Computed values

Within DFT (r2SCAN), interstitial Nb (Nb(i)) diffusion in Mo3Si (Pm-3n, No. 223) is found to have a Bader charge of Nb (in the lowest state) of 0.85 e, a magnetic moment of Nb (in the lowest state) of 0 μB, a relaxation volume (in the lowest state) of 28.0 Å³, a shortest Nb-Mo distance (in the lowest state) of 2.47 Å and a shortest Nb-Si distance (in the lowest state) of 2.77 Å.

Within DFT (r2SCAN), Nb migration by the vacancy mechanism in AuAl2 (Fm-3m) (on Al's site, paired with a vacancy of Al) is found to have a Bader charge of Nb (at the transition state) of 1.09 e, a magnetic moment of Nb (at the transition state) of 0.59 μB, a relaxation volume (at the transition state) of 1.6 Å³, a shortest Nb-Au distance (at the transition state) of 2.61 Å and a shortest Nb-Al distance (at the transition state) of 2.83 Å.

Within DFT (r2SCAN), Nb interstitial in hydrogenated amorphous silicon nitride (a-SiN:H, 20 at.% H) (net charge 0, mean of the cells) (remark: the glass is a bond-switching model) is found to have a Bader charge of Nb (at the start of migration) of 1.84 e, a net spin moment (at the start of migration) of 1 μB, a distance from Nb to its nearest atom (at the start of migration) of 1.83 Å and a strain energy of the glass (at the start of migration) of 8.54 eV.

an Nb atom dissolved interstitially in amorphous ZrB2 (seeded in the largest open-volume sites and relaxed, site-averaged) was studied in DFT (r2SCAN) (remark: a learned potential made the glass), where its Bader charge of Nb (at the easiest hop's saddle) equals 0.72 e, its Bader volume of Nb (at the easiest hop's saddle) equals 15.3 Å³, its magnetic moment of Nb (at the easiest hop's saddle) equals 0 μB and its distance from Nb to its nearest atom (at the easiest hop's saddle) equals 2.18 Å.

Within DFT (r2SCAN), Nb migration by the interstitial mechanism in TaC (Fm-3m) is found to have a Bader charge of Nb (at the transition state) of 1.07 e, a magnetic moment of Nb (at the transition state) of 0 μB, a relaxation volume (at the transition state) of 28.5 Å³, a shortest Nb-C distance (at the transition state) of 1.99 Å and a shortest Nb-Ta distance (at the transition state) of 2.34 Å.

Within DFT (r2SCAN), substitutional Nb on the W site in amorphous W50Si20N30 (site-averaged) (remark: a learned potential made the glass) is found to have a Bader charge of Nb of 1.42 e, a Bader volume of Nb of 12.8 Å³, a magnetic moment of Nb of 0 μB and a distance from Nb to its nearest atom of 2.05 Å.

Within DFT (r2SCAN), a single Nb atom inserted into an amorphous SiCN:H network with 39 at.% H (q = +1, average of the lowest-energy sites of the cells) (remark: the glass is a bond-switching model) is found to have a Bader charge of Nb of 1.70 e and a net spin moment of 1.5 μB.

Within DFT (r2SCAN), Nb incorporated on the Mo sublattice (Nb(Mo)) in MoP (P-6m2, No. 187) is found to have a Bader charge of Nb of 1.27 e, a magnetic moment of Nb of 0 μB, a relaxation volume of 3.0 Å³, a shortest Nb-P distance of 2.48 Å and a shortest Nb-Mo distance of 3.20 Å.

Nb diffusion via vacancies in TaB2 (P6/mmm, No. 191) (Ta-site substitutional–vacancy pair, vacancy also on the Ta site) was studied in DFT (r2SCAN), where its Bader charge of Nb (at the transition state) equals 1.30 e, its magnetic moment of Nb (at the transition state) equals 0 μB, its relaxation volume (at the transition state) equals 3.8 Å³, its shortest Nb-B distance (at the transition state) equals 2.36 Å and its shortest Nb-Ta distance (at the transition state) equals 2.73 Å.